First-principles data

| crystal | case | theory | remark | result |
|---|---|---|---|---|
| reaction Ru(C6H6)(chd)* → Ru(C6H6)* + chd* on Ru(0001) precovered with 7.5 NH per nm² | 1.59 nm² cell, chd: 1,3-cyclohexadiene | r2SCAN+rVV10//rev-vdW-DF2 | the same calculation in rev-vdW-DF2 missed its lab check on clean surfaces' barriers; DFT didn't follow the whole path | intrinsic activation energy of the surface step, from the adsorbed reactant 2.26 eV; apparent activation energy relative to the gas-phase reactant 1.16 eV |
| ring-opening reaction of cyclo[CCCCHCHCH]* to adsorbed CCHCHCHCC over Rh(211) | - | rev-vdW-DF2 | this method missed its lab check; the barrier may be too low, as DFT didn't follow the whole path | intrinsic activation energy of the surface step, from the adsorbed reactant 0.52 eV |
| elementary step Ir(cyclo[C(CHCH3)CHCHCHCH])(ads) → Ir(ads) + cyclo[C(CHCH3)CHCHCHCH](ads) on the Ir(111) surface | - | rev-vdW-DF2 | this method missed its lab check | intrinsic activation energy of the surface step, from the adsorbed reactant 1.17 eV |
| surface reaction HN(CH3)2(ad) → N(CH3)2(ad) + H(ad) on the Si termination of tetragonal MoSi2(112) in the presence of preadsorbed Si (14.5 atoms per nm²) | 1.24 nm² surface supercell | optB88-vdW//rev-vdW-DF2 | the same calculation in rev-vdW-DF2 missed its lab check on clean surfaces' barriers; the surface itself rearranges; the layer rearranges into a higher form than its reference, and a lower one may exist; the layer is metastable | intrinsic activation energy of the surface step, from the adsorbed reactant 0.78 eV |
| CHC(CF)O* dissociation to CHC(C)O* + F* at the (111) surface of copper | - | rev-vdW-DF2 | this method missed its lab check | intrinsic activation energy of the surface step, from the adsorbed reactant 0.92 eV |
| CHCC* dissociation into CH* and C2* on Co(0001) | - | rev-vdW-DF2 | this method missed its lab check | intrinsic activation energy of the surface step, from the adsorbed reactant 1.06 eV |
| dissociation of adsorbed CH3CH2CH2C into adsorbed CH3CH2CHC and H on the Al/Ir-terminated IrAl(110) surface | - | rev-vdW-DF2 | this method missed its lab check | intrinsic activation energy of the surface step, from the adsorbed reactant 0.67 eV |
| elementary step SiH2CH2CHCH2* → SiHCH2CHCH2* + H* on the Si-terminated (011) surface of IrSi (axes b < a < c) | - | rev-vdW-DF2 | this method missed its lab check | intrinsic activation energy of the surface step, from the adsorbed reactant 0.29 eV |
| reaction Al(N(CH3)2)(iPr-amd)* → Al(iPr-amd)* + N(CH3)2* on Al/Co-terminated CoAl(110) | iPr-amd: N,N'-diisopropylacetamidinate | rev-vdW-DF2 | this method missed its lab check | intrinsic activation energy of the surface step, from the adsorbed reactant 0.67 eV |
| N–O bond cleavage NO* → N* + O* on the N/Ti-terminated (100) face of TiN | - | RPBE//rev-vdW-DF2 | - | intrinsic activation energy of the surface step, from the adsorbed reactant 0.93 eV |
| reaction CH* → C* + H* on Si-terminated C54-TiSi2(111) | - | RPBE//rev-vdW-DF2 | - | intrinsic activation energy of the surface step, from the adsorbed reactant 1.23 eV |
| the reaction Mo((CH3)3CN)(NH3)* → Mo((CH3)3CN)* + NH3* on Mo/N-terminated β-Mo2N(001) | - | rev-vdW-DF2 | this method missed its lab check | intrinsic activation energy of the surface step, from the adsorbed reactant 0.71 eV |